fcc Pt (110) on top of tetragonal Hg2GeSe4 (001), coincidence cell 2; r²SCAN+rVV10 (remark: this method failed a lab check: work of separation); work of separation: 1.89 J/m²
1L-SnSe2/1L-MgAl2S4; HSE06 with r²SCAN's spin-orbit shift; calculated lower sheet's gap: 3.02 eV; calculated upper sheet's gap: 1.45 eV
rock-salt KF (100)/cubic Ge (100); r²SCAN+rVV10 with HSE06 band edges; valence offset (film less substrate): -5.27 eV; conduction offset (film less substrate): 2.46 eV
tetragonal TiAl3 (001) on top of orthorhombic InSbS3 (001), coincidence cell 2; r²SCAN+rVV10; shortest distance across: 2.20 Å; interface dipole: -0.172 eV
rhombohedral NaYS2 (10-14) on top of cubic InP (110); r²SCAN+rVV10; work of separation: 0.632 J/m²; shortest distance across: 2.70 Å; interface dipole: -1.06 eV
fcc Cu (100) on top of Ruddlesden-Popper Ca3Ti2O7 (100), coincidence cell 2; r²SCAN+rVV10; shortest distance across: 2.08 Å; interface dipole: 2.66 eV
1L-Mo0.75W0.25Te2/1L-PbI2; r²SCAN+rVV10 with HSE06 band edges (remark: this method failed a lab check: barrier for holes); hole barrier from the lower sheet into the upper: -1.79 eV
1L-PbBi2Te4/1L-In2Se3-up; r²SCAN+rVV10 with HSE06 band edges (remark: this method failed a lab check: barrier for holes); hole barrier from the lower sheet into the upper: -1.18 eV
monoclinic HfS3 (001) on top of cubic C (110); r²SCAN+rVV10; shortest distance across: 1.84 Å
cubic TaN (100) deposited on cubic ScN (100); r²SCAN+rVV10 with HSE06 band edges (remark: this method failed a lab check: a barrier's change between two metals on one substrate); electron barrier: -0.209 eV; hole barrier: 1.13 eV
monoclinic Ir4Si5 (100) on top of hexagonal Ru (0001), coincidence cell 2; r²SCAN+rVV10; work of separation: 3.80 J/m²; shortest distance across: 2.31 Å; contact potential: -0.433 eV
hexagonal Tm (0001) on top of cubic CoAl (111), coincidence cell 3; r²SCAN+rVV10; work of separation: 4.51 J/m²; shortest distance across: 2.36 Å; contact potential: -0.942 eV
hexagonal TaSi2 (0001) on top of tetragonal LaCuOS (102), coincidence cell 3; r²SCAN+rVV10; shortest distance across: 1.97 Å; interface dipole: 0.928 eV
InNbO3 [R-3]; DFT-HSE06; calculated least direct gap: 2.05 eV
cubic Ge (110) on top of cubic BP (110); r²SCAN+rVV10; work of separation: 2.16 J/m²; shortest distance across: 2.05 Å; interface dipole: -0.602 eV
MgB2O4 [C2/c, No. 15]; DFT-HSE06; calculated band gap: 8.8 eV